Calculated properties

trigonal MgBe2P2 (magnesium beryllium phosphide) [P-3m1] was studied in r²SCAN, where its volume equals 14.3 Å³ per atom.
a trigonal Y-Zn-Ga compound Y3Zn2Ga(10-10) slab [P-3m1] (8.6 Å film) was studied in vdW-DF, where its work function equals 2.76 eV.
Within r2SCANh, monoclinic Cs2U2O7 (cesium uranium oxide) [C2/m] is found to have a calculated widest gap near the Fermi level of 2.950 eV and a calculated gap between filled and empty levels of 2.950 eV.
A Re_{Sc} center in rock-salt ScSe [Fm-3m] (1 in 16) was studied in GGA-PBEsol, where its density of states within about 0.4 eV of the Fermi level equals 0.558 states/eV per atom.
A neutral Al_{Cu} center (11-fold site) in hexagonal Ti-Cu-Al compound TiCu3Al2 [P63/mmc] (48-atom cell, from the pure elements) was studied in BEEF-vdW (remark: doubtful: it includes the strain energy of another functional's geometry), where its defect formation energy equals 0.35 eV.
A Br_{Se} center (site 2 of 3) in a sheet of NiTa2Se6 (nickel tantalum selenide) (1 in 18) was studied in r2SCAN+SOC, where its density of states within about 0.4 eV of the Fermi level equals 0.201 states/eV per atom.
cubic Sc-Au-Cu-Ga compound ScAuCuGa [F-43m] was studied in GGA-PBEsol, where its elastic constant C44 equals 39.14 GPa and its Poisson's ratio (Hill average) equals 0.425.
Sb substituting for Se (3-fold site) in Ti4MnSe8 [R-3m] (1 in 16) was studied in AM05, where its density of states within about 0.4 eV of the Fermi level equals 0.561 states/eV per atom, its spin polarisation near the Fermi level equals -0.73 %, its net spin moment of the cell equals 8.801 μB and its largest spin moment on one atom equals 3.971 μB.
A Cd_{Zn} center (next to 1 Ni and 2 Zn) in orthorhombic La-Ni-Zn compound La2NiZn3 [Pmm2] (1 in 12) was studied in r2SCAN+SOC, where its substitution energy equals 0.07 eV.
Within GGA-PBEsol, a (010)-oriented surface of monoclinic La2ZnRhO6 (lanthanum zinc rhodium oxide) [P21/c] (5.7 Å film) is found to have a density of states within about 0.2 eV of the Fermi level of 0.506 states/eV per atom, a spin polarisation near the Fermi level of -79.29 % and a largest spin moment on one atom of 0.445 μB.
Ti3Ni [P4/mmm] was studied in vdW-DF-cx, where its density of states within about 0.4 eV of the Fermi level equals 1.180 states/eV per atom.
A neutral Cd vacancy (site 3 of 3) in Cd3ZnS2Te2 [P3m1] (32-atom cell, from the pure elements) was studied in r2SCAN+rVV10 (remark: doubtful), where its defect formation energy equals 2.96 eV.
A (001)-oriented surface of orthorhombic CaMgS2 (calcium magnesium sulfide) [Cmcm] (16.4 Å film) was studied in SG4, where its ionization potential equals 4.96 eV.
Within HSE, a (0001)-oriented slab of Rh-In compound Rh2In3 (about 11 Å thick, with Ga for the outermost In) is found to have a work function of 4.60 eV.
A neutral Fe_{Nb} center (site 1 of 5) in tetragonal Nb-W-Fe compound Nb14WFe [P4/mmm] (32-atom cell) was studied in HSE, where its density of states within about 0.4 eV of the Fermi level equals 0.872 states/eV per atom.
Within GGA-PBEsol, CuPd5Au6In4 [Fmmm] is found to have a volume of 16.5 Å³ per atom.